DFT results

With DFT-r2SCAN, we obtain for Ti₄AgZn₅ (P4/mmm, tetragonal) a volume of 15.4 Å³ per atom.
Calculations on FrTa(PO₄)₂ (C2/m, monoclinic) with DFT-r2SCAN yield a volume of 17.4 Å³ per atom.
With DFT-r2SCAN, we obtain for GeOSe (P-4, tetragonal) a volume of 21.1 Å³ per atom.
With DFT-r2SCAN, we obtain for FeNi₃Pd₄ (C2/m, monoclinic) a volume of 13.1 Å³ per atom.
Calculations on Ti₅WMn₆ (Cmmm, orthorhombic) with DFT-r2SCAN yield a volume of 13.3 Å³ per atom.
With DFT-r2SCAN, we obtain for CaUSbO₂ (I4mm, tetragonal) a volume of 19.8 Å³ per atom.
With DFT-r2SCAN, we obtain for YMg₂Al₂ (I4/mmm, tetragonal) a volume of 22.4 Å³ per atom.
Calculations on Ba₃AsOCl (P2₁/m, monoclinic) with r2SCAN+rVV10 yield a volume of 31.6 Å³ per atom.
Calculations on MgHfCl₆ (P-31c, trigonal) with r2SCAN+rVV10 yield a volume of 25.1 Å³ per atom.
Calculations on Ni₅Cu₆Zn (Cmmm, orthorhombic) with DFT-r2SCAN yield a volume of 11.1 Å³ per atom.
With DFT-r2SCAN, we obtain for Sc₂HfZr (Pmm2, orthorhombic) a volume of 23.7 Å³ per atom.
Calculations on MgAlC (R-3m, rhombohedral) with r2SCAN+rVV10 yield a volume of 13.6 Å³ per atom.